With vdW-DF-cx, we obtain for LuTeCl [C2/m, #12] a theoretical offset of the lowest direct gap above the band gap E_g in a free-standing single layer of 0.00 eV, a depth of the highest occupied state below the vacuum level in an isolated layer of 5.63 eV, a vacuum level offset ΔE_vac between the two sides of an isolated layer of 0.00 eV, a theoretical band gap increase from bulk to freestanding monolayer of 0.12 eV and a net sheet magnetisation of a free-standing layer of 0 μB per nm².

Calculations on ilmenite-type TiSnO3 [R-3] with vdW-DF-cx yield a theoretical offset of the lowest direct gap above the band gap E_g in a free-standing single layer of 0.26 eV, a depth of the highest occupied state below the vacuum level in an isolated layer of 5.51 eV, a vacuum level offset ΔE_vac between the two sides of an isolated layer of 0.00 eV, a theoretical band gap increase from bulk to freestanding monolayer of 1.13 eV and a net sheet magnetisation of a free-standing layer of 0 μB per nm².